First-principles data

Within MACE-MPA-0 (machine-learned potential), β-cristobalite SiO2 [I-42d] is found to have a K0 of 25 GPa. Measurements on SiO2 (amorphous) find a bulk modulus of 36 GPa.
Within PET-MAD-S 1.6 (machine-learned potential), In4P3As [P3m1] is found to have a K0 of 63 GPa.
orthorhombic MgHg2SSe2 [#36] was studied in PET-OMAD-S (machine-learned potential), where its K0 equals 51 GPa.
Within PET-OMat-S (machine-learned potential), Y3Ni2AuIn3 [P-62m] is found to have a K0 of 81 GPa.
orthorhombic Zr2Ni2In [#65] was studied in PBEsol, where its K0 equals 124 GPa.
orthorhombic Ru4IrPtNi2Al8 [#42] was studied in PET-OMat-S (machine-learned potential), where its K0 equals 188 GPa.
Within MACE-MPA-0 (machine-learned potential), tetragonal SrMnIrP2 [#119] is found to have a K0 of 70 GPa.
NiTi2O5 [Cmcm] was studied in PBEsol, where its K0 equals 184 GPa.
hexagonal Ta3Te4 [#176] was studied in PET-OMat-S (machine-learned potential), where its K0 equals 61 GPa.
Within PBEsol, rhombohedral Ba2AuO2Cl [#166] is found to have a K0 of 47 GPa.
Within PBEsol, orthorhombic ScAgSnS4 [#74] is found to have a K0 of 74 GPa.
Al4TeS3Se2 [Cm] was studied in PBEsol, where its K0 equals 27 GPa.
Within PET-OMat-S (machine-learned potential), orthorhombic Y2Ge3 [#71] is found to have a K0 of 72 GPa.
Within PET-OMat-S (machine-learned potential), tetragonal YCo4Sn2Ge4 [#121] is found to have a K0 of 118 GPa.
Within PET-OMat-S (machine-learned potential), cubic Ta4Co7RuAl4 [#215] is found to have a K0 of 202 GPa.
CaTi2WO8 [C2/m] was studied in PBEsol, where its K0 equals 83 GPa.
Within MACE-MPA-0 (machine-learned potential), monoclinic CrCo5 [#12] is found to have a K0 of 211 GPa.
Within PBEsol, tetragonal BaFeRhP2 [#119] is found to have a K0 of 99 GPa.
Within PBEsol, Ti6W3Co2Ni [Cmmm] is found to have a K0 of 194 GPa.
trigonal V3Mo2Cr4 [#164] was studied in MACE-MPA-0 (machine-learned potential), where its K0 equals 265 GPa.
Within MACE-MPA-0 (machine-learned potential), rhombohedral Pt6Al3In5Si [#146] is found to have a K0 of 107 GPa.
Within PET-OMat-S (machine-learned potential), monoclinic ZnAl3 [#12] is found to have a K0 of 74 GPa.
Within PET-MAD-S 1.6 (machine-learned potential), tetragonal BaMg2PtAu [#107] is found to have a K0 of 57 GPa.
Ag2Cu5 [I4/mmm] was studied in PBEsol, where its K0 equals 148 GPa.